First-principles data

An In atom (with a share of the trapped electrons; neighbours O at 2.18, 2.24 and 2.40 Å; nearest metal Ga at 2.77 Å; 2.56 Å from the defect) at an O vacancy holding one H (charge -1; as H on metal; the missing O was bonded to 1 In, 1 Ga and 1 Zn; nearest metals Ga at 1.8 Å, Zn at 2.1 Å, In at 2.6 Å, Zn at 2.7 Å and Zn at 3.3 Å) in non-crystalline InGaZnO4 was studied in HSE06 ΔSCF on r2SCAN geometries (remark: not checked against measurements; a learned potential made the glass; it may ionize in a larger cell; metals trap two of the electrons, and in HSE06 such forms are almost never as stable as charge +1; includes a lasting rearrangement of the glass; without the cell's charged background, about 0.2 eV higher per unit of positive charge), where its In 3d XPS binding energy shift vs. the mean over In atoms in the defect-free film equals -0.32 eV.